According to PBE, TmCoIn5 [P4/mmm] (remark: 4f moments left out) has a net spin moment of 0.00 Bohr magnetons per atom. At the r²SCAN level, ReBiO4 [Cmcm] shows a net spin moment of 0.00 Bohr magnetons per atom. According to r²SCAN, ScCuBa2O4 [P4/mmm] has a net spin moment of 0.00 Bohr magnetons per atom. According to r²SCAN, NiMnCl6 [R-3] has a net spin moment of 0.62 Bohr magnetons per atom. At the r²SCAN level, KBaPtAs [Pnma] shows a net spin moment of 0.00 Bohr magnetons per atom. According to PBE, nickel(II) sulfate [Cmcm] has a net spin moment of 0.00 Bohr magnetons per atom. According to r2SCAN+rVV10, K2ZnC2O6 [R-3m] has a net spin moment of 0.00 Bohr magnetons per atom. According to r²SCAN, ScMnBi2 [P-6m2] (remark: the magnetic order is undecided) has a net spin moment of 0.96 Bohr magnetons per atom. According to r²SCAN, potassium trichloride [P4/mmm] has a net spin moment of 0.00 Bohr magnetons per atom. According to r2SCAN+rVV10, BaNaP [P6_3/mmc] has a net spin moment of 0.00 Bohr magnetons per atom. At the r²SCAN level, Eu3NaN [P6_3/mmc] shows a net spin moment of 0.00 Bohr magnetons per atom. At the r2SCAN+rVV10 level, NaAu3S2 [Ibam] shows a net spin moment of 0.00 Bohr magnetons per atom.